According to PET-OMAD-S (machine-learned potential), a Cd-on-Ca substitution in hexagonal CaPd5 in P6/mmm, #191 (1 in 6) has an energy of substitution of 2.35 eV.

According to SCAN, a Se-on-Sb substitution in rhombohedral ordered Ga0.5Al0.5Sb0.5As0.5 in R3m, #160 (1 in 7) (remark: doubtful: it includes the strain energy of another functional's geometry) has an energy of substitution of -0.07 eV.

At the SCAN level, a Bi-on-Ge substitution in trigonal GeSi4C in P3m1, #156 (1 in 4) (remark: doubtful: it includes the strain energy of another functional's geometry) shows an energy of substitution of 2.69 eV.

At the LAK level, a Sc-on-W substitution in hexagonal ordered W0.5Mo0.5S2 in P-6m2, #187 (1 in 4) (remark: doubtful: it includes the strain energy of another functional's geometry) shows an energy of substitution of -0.02 eV.